First-principles data

Formula & Symmetry & System & Functional & Remark & Result \\
\hline
pristine Ru(0001) slab & - & band of the C-H stretch of CH3 bonded to C (the 2nd highest in wavenumber of 3 such; one mode per cell) at the reacting site after the step Cu(acac)2 → Cu(acac)* + acac*, cell area 1.0 nm² & r2SCAN+rVV10 & the product may have lower forms & average length of the stretching bonds 1.121 angstrom; Cartesian interatomic force constant along the bond 22.7 eV/Å² \\
ML SnS (SnS structure) & - & in a form that is relaxed from a start with the two planes slid opposite ways, and the metals close together between the chalcogens, on the polar form's lattice & DFT-PBEsol & not checked against measurements & energy difference ΔE relative to the polar phase 435.24 meV per 4-atom cell \\
H$_2$O* on Si-terminated IrSi(011) (b < a < c) at a preadsorbed Si coverage of 15.3 nm⁻² & - & surface cell area 1.57 nm² & r2SCAN+rVV10//rev-vdW-DF2 & the same calculation in rev-vdW-DF2 missed its lab check on clean surfaces; the surface itself rearranges; the layer is metastable & adsorption energy (negative values indicate binding) -0.56 eV; shift in adsorption energy vs. the clean surface (positive if weaker) 0.36 eV \\
AlN & - & vacancy–Hf complex (VN–HfAl), charge 0, spin 1, about Cs symmetry, nucleus: N with 4 Al at 1.87 to 1.91 Å, 3.57 Å from the atom with the most spin, mean of 2 alike & hybrid DFT (HSE06) & - & isotropic ¹⁴N hfcc 10.1 MHz; axial part b of the ¹⁴N hyperfine interaction (A∥ = a$_{iso}$ + 2b) 1.30 MHz; e²Qq/h (¹⁴N) -0.17 MHz; EFG asymmetry (V$_{xx}$ − V$_{yy}$)/V$_{zz}$ 0.57; Voronoi atomic spin population ρ 0.059 electrons; s-orbital spin population in the atom's PAW sphere 0.007 electrons \\
monoclinic HfO$_2$ & P2$_1$/c & H–vacancy complex (H$_\text{i}$–Vac$_\text{Hf}$), spin state with total moment 0 μB for defect charge -1 and 1 μB for defect charge -2, metastable form of the defect at charge -2 & DD-r2SCAN & one charge is never the lowest (negative U); the carrier changes its orbital on the way; one vibration describes it poorly; the host also self-traps holes; such barriers missed their lab check, and real ones can be far lower & classical hole-capture energy barrier from the crossing of the configuration-coordinate curves, initial charge -2 0.55 eV \\
a 2-atom Zn cluster on α-cristobalite SiO2(101) with 4.9 single silanols per nm² & - & lowest heaped or upright form & r2SCAN+rVV10 & the heaped form may be barely stable, or a saddle & shortest Zn-Zn bond length in the cluster 2.95 angstrom; shortest bond length to surface O 3.50 angstrom; q$_B$(cluster) 0.05 e; net spin magnetisation of the cluster by Hirshfeld partitioning 0.0 Bohr magnetons; E$_{adh}$ (vs. isolated cluster at its as-adsorbed geometry, positive if bound) 0.19 eV \\
w-AlN(0001) capacitor (Pt(111) electrodes, shorted, V = 0) & - & 8 cation planes thick, fcc Pt strained to fit the film, abrupt single-domain model, with 1 N removed and 1 O added for each outermost cation at its top interface, at the top electrode & RPBE on r2SCAN+rVV10 geometries & the same calculation in r2SCAN+rVV10 missed its lab check; an electrode reconstructed; includes any change in the interface's bonding & n-type Schottky barrier for P away from the electrode relative to P toward it 1.85 eV \\
excess K atom in non-crystalline SnO$_2$ & - & E$_F$ at midgap & DFT (r2SCAN) & not checked against measurements; a learned potential made the glass & most stable charge state 1 e \\
clean β-Si$_3$N$_4$(0001) surface & - & Ti atom (bonded to 4 N, and to N of the surface) of intact adsorbed Ti(NMe2)4, surface concentration Γ = 0.67 nm⁻² & PBEsol ΔSCF on r2SCAN+rVV10 geometries & not checked against measurements; the surface is metastable, as it has a lower form; at best metastable, as a reacted form is lower; less sure, as electrons probably drifted into a level that the hole pulls down; less sure for a transition metal in a compound & core-level Ti 2p3/2 binding-energy shift (relative to Ti bonded to 4 N in gaseous Ti(NMe2)4) 2.03 eV \\
Ti substituting for one Al atom in the outermost atomic layer of Al-terminated NiAl(100) & - & - & BEEF-vdW on rescaled rev-vdW-DF2 geometries & the same calculation in rev-vdW-DF2 missed its lab check on pure metals; the clean slab may be magnetic & Ti-for-Al substitution energy vs. solid titanium and aluminum 0.32 eV \\
homogeneous gas-phase protolytic reaction between NiHCl and H$_2$ producing NiH$_2$ and HCl & - & - & ωB97M-V//ωB97X-D3(BJ) & this method missed its lab check on transition metals' reaction enthalpies; a ground state's spin is unsure & ΔH$_{rxn}$ at 298 K 135.0 kJ/mol; molar Gibbs energy change on reaction at 100 °C and a pressure of 1 bar 130.6 kJ/mol; molar Gibbs energy change on reaction at 200 °C and a pressure of 1 bar 129.7 kJ/mol; molar Gibbs energy change on reaction at 300 °C and a pressure of 1 bar 128.9 kJ/mol; molar Gibbs energy change on reaction at 400 °C and a pressure of 1 bar 128.3 kJ/mol \\
SiH$_3$Cl* → SiH$_2$Cl* + H* on F-precovered, Si-terminated tetragonal MoSi$_2$(112) (16.9 F/nm²) & - & surface cell area 1.24 nm² & r2SCAN+rVV10//rev-vdW-DF2 & not checked against measurements; the surface itself rearranges; the layer rearranges into a higher form than its reference, and a lower one may exist; the layer has a lower arrangement that the search missed; may include a further rebuilding of the surface & surface reaction energy ΔE, each adsorbate in its own cell 0.94 eV \\